Formula & System & Theory & Transition-state energy referenced to the vapour-phase reactant [eV] & Transition-state destabilisation relative to the clean surface, both energies referenced to the gas (positive = less stable) [eV] \\
\hline
reaction Mo(N(CH3)2)4* → Mo(CH3NCH2)(N(CH3)2)3* + H* on Mo(110) precovered with 4.6 NH per nm² & 1.75 nm² surface supercell & RPBE//rev-vdW-DF2 & 0.93 & 1.19 \\